## K4AgMg3F12 [Im-3m]
r²SCAN shifted to the HSE06 gap results
linear absorption coefficient (direct transitions, 589 nm): 0.00 per μm
ideal solar cell efficiency η (thickness L = 0.5 μm, direct absorption): 1.3 %

## Sr3Rh7Ga2 [R-3m]
r2SCAN results
K0: 125 GPa

## RhRuTe6 [P-1, No. 2]
r²SCAN+rVV10 results
avg. Im ε_inter for λ from 800 to 2500 nm: 24

## C4H8CdO6 [P21/c]
r²SCAN+rVV10 results
shear modulus G: 12.3 GPa
tensile modulus: 31.6 GPa
negative ratio of transverse to axial strain: 0.29
density: 2.64 g/cm³
hydrostatic bulk modulus: 21.5 GPa
A^U: 1.3

## KBiPo2 [R-3m, No. 166]
r²SCAN+rVV10 shifted to the HSE06 gap results
refractive index perpendicular to the c axis at 589 nm: 4.85
index of refraction for c-polarized light (589 nm): 4.53

## CaFe3Al9 [C2/m]
r2SCAN results
computed band gap Eg: 0.00 eV

## Zr2PtAl3 [P63/mmc, No. 194]
r2SCAN results
mean Bader basin volume V_Bader of Zr: 16.2 Å^3
mean Bader basin volume V_Bader of Pt: 32.1 Å^3
mean Bader basin volume V_Bader of Al: 12.9 Å^3

## RuRhSb6 [C2/m, No. 12]
r²SCAN+rVV10 results
mean Bader basin volume V_Bader of Ru: 19.7 Å^3
mean Bader basin volume V_Bader of Rh: 19.9 Å^3
mean Bader basin volume V_Bader of Sb: 26.4 Å^3

## Y2Zn2Al3 [Cmcm, No. 63]
r2SCAN results
spectral reflectance R(λ) at 450 nm: 54 %
spectral reflectance R(λ) at 550 nm: 58 %
spectral reflectance R(λ) at 633 nm: 59 %
spectral reflectance R(λ) at 650 nm: 58 %

## YMoN3 [C2/c, No. 15]
r2SCAN results
K0: 60 GPa

## KYMgBr6 [P-31c, No. 163]
r²SCAN+rVV10 results
valence-band separation Ev1 − Ev2: 0.00 eV

## Y3ScZn4 [R-3m, No. 166]
r2SCAN results
Y 4d partial density of states at the Fermi level per eV per Y atom: 1.33
Sc 3d partial density of states at the Fermi level per eV per Sc atom: 1.53
Zn 3d partial density of states at the Fermi level per eV per Zn atom: 0.022

## Hf2FePdCu2Al2 [P-4m2, No. 115]
r2SCAN results
Hf 5d partial density of states at the Fermi level per eV per Hf atom: 0.90
Fe 3d partial density of states at the Fermi level per eV per Fe atom: 0.59
Pd 4d partial density of states at the Fermi level per eV per Pd atom: 0.18
Cu 3d partial density of states at the Fermi level per eV per Cu atom: 0.19
Al 3p partial density of states at the Fermi level per eV per Al atom: 0.31

## MgRuP [Pnma, No. 62]
r2SCAN results
CIELAB lightness L*: 71
a* value: 3
CIELAB b*: -2
colour coordinate C* (CIELAB): 3

## SrSc2In3 [P4/mmm, No. 123]
r2SCAN results
bare plasma frequency ωpl: 3.26 eV
Fermi-surface rms average of vF: 3.81 ×10⁵ m/s
λ × ρ0: 20.9 ×10⁻¹⁶ Ω m²
ωp,min: 2.05 eV
maximum Drude plasma frequency: 3.71 eV
figure of merit ρλ along the optimal transport axis: 16.4 ×10⁻¹⁶ Ω m²

## VNi12Sn3 [P4/mmm, No. 123]
r2SCAN results
unscreened free-carrier plasma energy ħω_p: 1.97 eV
smallest principal Drude plasma energy ħω_p: 1.43 eV
energy of the lowest plasmon mode: 16.21 eV
plasmonic figure of merit −ε′/ε″ at 633 nm: 0.44
solar absorptance αs (opaque): 34 %
visible light transmission (VLT) through a 10 nm film: 20 %

## La4PdIn3 [P4/mmm, No. 123]
r2SCAN results
La 5d electron count per atom (filled states): 2.1
band center ε_5d − EF of occupied La states: -1.79 eV
La 4f electron count per atom (filled states): 0.1
band center ε_4f − EF of occupied La states: -1.30 eV
Pd 4d electron count per atom (filled states): 9.2
band center ε_4d − EF of occupied Pd states: -3.24 eV

## Co5(TeO3)4Cl2 [C2/c]
HSE06 results
computed band gap Eg: 4.08 eV

## CuFeIrO6 [P-31c, No. 163]
r²SCAN+U results
μ0M: 0.73 T
Fermi-level spin polarization: 23 %

## NbS [P-6m2]
r2SCAN results
remark: metallic, and in good metals electrons carry most of the heat
electronic part of the thermal conductivity at 300 K derived from the electrical resistivity via the W–F law: 40 W/(m K)
Pugh ratio (K/G): 1.79
longitudinal sound velocity: 7.05 km/s
transverse acoustic velocity: 3.99 km/s
mean sound velocity vm: 4.44 km/s
Debye temperature θD: 528 K
minimum lattice thermal conductivity κ_min: 1.3 W/(m K)

## NiRh3Ga2 [P-3m1, No. 164]
r2SCAN results
shortest Rh–Ga bond length: 2.52 angstrom
shortest Ni–Rh bond length: 2.58 angstrom

## Y6Mg23Sn [Fm-3m, No. 225]
r2SCAN results
electric field gradient Vzz at Sn: 0.00 ×10²¹ V/m²

## K2NiNp3O12 [P-1]
r²SCAN+U results
K 3p electron count per atom (filled states): 6.0
centroid of the occupied K 3p PDOS (E_VBM = 0): -12.38 eV
Ni 3d electron count per atom (filled states): 8.1
centroid of the occupied Ni 3d PDOS (E_VBM = 0): -2.61 eV
Np 6d electron count per atom (filled states): 1.7
centroid of the occupied Np 6d PDOS (E_VBM = 0): -3.44 eV

## Mn5Ru6Ge [Cmmm, No. 65]
r2SCAN results
mean Bader basin volume V_Bader of Mn: 10.0 Å^3
mean Bader basin volume V_Bader of Ru: 16.4 Å^3
mean Bader basin volume V_Bader of Ge: 12.7 Å^3